Computed values

Co2P2O7 (#14) / r2SCAN+U / elastic constant (C46): -10.3 GPa
ScYSbTe (#160) / r2SCAN+rVV10 / elastic constant (C11): 107 GPa / elastic constant (C12): 39.6 GPa / elastic constant (C13): 48.1 GPa / elastic constant (C33): 117 GPa / elastic constant (C44): 51.4 GPa / elastic constant (C14): -8.9 GPa
Cu5Au (Cm) / r2SCAN / elastic constant (C46): 2.2 GPa
Ca3Sr5Si4 (#6) / r2SCAN / elastic constant (C11): 59.5 GPa / elastic constant (C12): 18.2 GPa / elastic constant (C13): 19.3 GPa / elastic constant (C22): 68.0 GPa / elastic constant (C23): 28.4 GPa / elastic constant (C33): 61.7 GPa
SnAg2Sc3 (#65) / r2SCAN / elastic constant (C44): 41.9 GPa / elastic constant (C55): 51.9 GPa / elastic constant (C66): 17.1 GPa
In4LaCa2Sr (#166) / r2SCAN / elastic constant (C11): 79.8 GPa / elastic constant (C12): 24.1 GPa / elastic constant (C13): 15.3 GPa / elastic constant (C33): 85.0 GPa / elastic constant (C44): 17.9 GPa / elastic constant (C14): -13.4 GPa
C4H4ClN3 (P21/c) / r2SCAN+rVV10 / elastic constant (C11): 16.5 GPa / elastic constant (C12): 6.6 GPa / elastic constant (C13): 8.9 GPa / elastic constant (C22): 14.4 GPa / elastic constant (C23): 21.8 GPa / elastic constant (C33): 40.8 GPa
Pd2RhV2 (#139) / r2SCAN / elastic constant (C11): 363 GPa / elastic constant (C12): 73.9 GPa / elastic constant (C13): 139 GPa / elastic constant (C33): 318 GPa / elastic constant (C44): 100 GPa / elastic constant (C66): 40.3 GPa